DFT results

compound  case  theory  remark  core-level Al 2p3/2 binding energy (from the vacuum level of the adsorbate-free surface, calibrated to one measured line) [eV]
pristine (0001) facet of α-phase Al2O3  surface Al atom (bonded to 3 O, and to O of the adsorbate; 0.4 Å above the adsorbate-free surface's top heavy atom) beside reacted AlMe2(OiPr) (split into C4H10AlO (on Al and O) and CH3 (on Al)), coverage 0.73 per nm²  PBEsol ΔSCF on r²SCAN+rVV10 geometries  its lab check passed, but had no case like this; its calibration, in a metal, may not carry over; other products may be lower  78.80